DFT results

an O vacancy with added 2 H near the interface of HfO2 on Si(001), 2.7 Å into the amorphous HfO2 from interface 1, the upper (001) face of Si against HfO2
functional: hybrid DFT (HSE06)
remark: one site in one model; a nearby site is lower; a lower state of another sort isn't counted; a lower structure may be missing; the passivant doesn't stay bonded at the defect; not checked against measurements
binding energy (positive if bound) relative to 2 separate atoms of interstitial H 6.9 Å into the amorphous HfO2 (Fermi level at the VBM of Si): -1.05 eV